{"compound": "KLaTaMoO6", "space_group": "P1", "method": "r2SCAN", "volume [Å³ per atom]": 13.0}
{"compound": "Ni2BeSi2", "space_group": "P-3m1", "method": "r2SCAN", "shear modulus [GPa]": 107, "Young's modulus [GPa]": 270}
{"compound": "FeVO3", "space_group": "R3c", "method": "r2SCAN+U", "theoretical band gap [eV]": 1.09}
{"compound": "Bi2SiSe5", "space_group": "P2_1/c", "method": "r2SCAN+rVV10", "formation energy [eV per atom]": -0.36}
{"compound": "Hf6AlP2", "space_group": "P-6", "method": "r2SCAN+rVV10", "formation energy [eV per atom]": -0.86}
{"compound": "TiVAs2", "space_group": "P2_1/m", "system": "(011) facet", "method": "PBEsol", "surface energy [J/m²]": 1.47}
{"compound": "CsSrBi", "space_group": "Pnma", "method": "r2SCAN+rVV10", "theoretical least direct gap [eV]": 1.45}
{"compound": "VSbP", "space_group": "P2", "method": "r2SCAN+rVV10", "formation energy [eV per atom]": -0.50}
{"compound": "pyrite-type ZnSe2", "space_group": "Pa-3", "method": "r2SCAN", "density [g/cm³]": 5.91, "cohesive energy [eV/atom]": 2.61}
{"compound": "Th2MnAl3", "space_group": "P6_3/mmc", "system": "(10-10) facet", "method": "r2SCAN", "surface energy [J/m²]": 1.32}
{"compound": "Cu3AsP", "space_group": "P-3m1", "method": "r2SCAN+rVV10", "density [g/cm³]": 6.52, "energy above competing phases [meV/atom]": 28, "cohesive energy [eV/atom]": 3.84, "states at Fermi level [per eV per atom]": 0.39}
{"compound": "Sc6MnNi", "space_group": "Aea2", "method": "r2SCAN", "largest atomic moment [μB]": 3.46, "magnetisation [T]": 0.00, "size of the spin polarisation at Fermi level [%]": 0.00, "lead of parallel spins over the best other order [meV per magnetic atom]": -28}
{"compound": "NbV2As3", "space_group": "P-6m2", "method": "r2SCAN", "largest atomic moment [μB]": 1.64, "magnetisation [T]": 0.00, "size of the spin polarisation at Fermi level [%]": 0.00, "lead of parallel spins over the best other order [meV per magnetic atom]": -91.5}
{"compound": "Cs2KNiF6", "space_group": "I4/mmm", "method": "r2SCAN+U", "remark": "the magnetic order is undecided", "magnetic moment [μB per atom]": 0.10}
{"compound": "In12P10S3", "space_group": "Cmc2_1", "method": "AMSET (on r2SCAN's bands)", "mobility of electrons in the cell [cm²/(V s)]": 834.2, "mobility of holes in the cell [cm²/(V s)]": 51.1}
{"compound": "YNbO3", "space_group": "P1", "method": "r2SCAN", "magnetic moment [μB per atom]": 0.00}
{"compound": "orthorhombic Gd2TiO5", "method": "r2SCAN", "lead of the best altermagnetic order over the best other [meV per magnetic atom]": -0.7}
{"compound": "Au2ScRuO6", "space_group": "Cmmm", "method": "r2SCAN", "density [g/cm³]": 6.86, "energy above competing phases [meV/atom]": 166, "cohesive energy [eV/atom]": 4.65, "states at Fermi level [per eV per atom]": 0.34}
{"compound": "GeTeS", "space_group": "P2_1/c", "method": "r2SCAN+rVV10", "density [g/cm³]": 4.04, "cohesive energy [eV/atom]": 3.40, "experimental value": "GeTeS (α): density 5.1 g/cm³"}
{"compound": "V4ZnSi3", "space_group": "I4/mcm", "method": "r2SCAN", "volume [Å³ per atom]": 13.1}
{"compound": "IrV2O7", "space_group": "P2_1/c", "method": "r2SCAN+rVV10", "formation energy [eV per atom]": -2.03}
{"compound": "MnRu", "space_group": "P-6m2", "method": "r2SCAN", "largest atomic moment [μB]": 3.43, "magnetisation [T]": 0.00, "size of the spin polarisation at Fermi level [%]": 0.00, "lead of parallel spins over the best other order [meV per magnetic atom]": -263}
{"compound": "CoPd2F6", "space_group": "P4_2/mnm", "method": "r2SCAN+U", "bulk modulus [GPa]": 104}
{"compound": "Co3AsP", "space_group": "Amm2", "method": "r2SCAN+rVV10", "magnetic moment [μB per atom]": 0.00}
{"compound": "LuScVFe3", "space_group": "P213", "method": "PBEsol+DMFT at 600 K with a fixed double counting", "magnetic ions' share of the states at the poorer edge of the gap by DMFT, taken as 0 if there is no gap or a wide band sets it [%]": 0.00}
{"compound": "FeGe", "space_group": "P4/mmm", "method": "r2SCAN with spin-orbit coupling in second variation", "orbital moment of the most magnetic atom in r2SCAN [μB]": 0.062}
{"compound": "AuSn2SiAs3", "space_group": "Pc", "method": "r2SCAN+rVV10", "density [g/cm³]": 7.15, "energy above competing phases [meV/atom]": 96, "cohesive energy [eV/atom]": 3.56, "states at Fermi level [per eV per atom]": 0.18}
{"compound": "LaNbO", "space_group": "P4/nmm", "method": "r2SCAN", "volume [Å³ per atom]": 17.5}
{"compound": "MoAl5", "space_group": "P6_322", "system": "(21-30) facet", "method": "r2SCAN", "work function [eV]": 4.19}
{"compound": "Ru3O8", "space_group": "P2_1/c", "method": "r2SCAN", "shear modulus [GPa]": 66, "Young's modulus [GPa]": 167}
{"compound": "Mo4Si", "space_group": "P-4m2", "method": "r2SCAN", "formation energy [eV per atom]": -0.23}
{"compound": "BaMn3Se4", "space_group": "Cm", "method": "r2SCAN", "largest atomic moment [μB]": 4.27, "magnetisation [T]": 0.00, "lead of parallel spins over the best other order [meV per magnetic atom]": -128}